Crystal; System; Theory; Bi–OH Wiberg bond index (min); Largest Wiberg index between bismuth and any coordinated OH⁻
[Bi(OH)4]⁻ dissolved in water; SS-4 geometry, singlet spin state; ωB97M-V/SMD//B3LYP-D4 with no outer waters; 0.44; 0.61
[Bi(OH)3] in aqueous solution; TPY-3 geometry, singlet spin state; ωB97M-V/SMD//B3LYP-D4 with no outer waters; 0.66; 0.68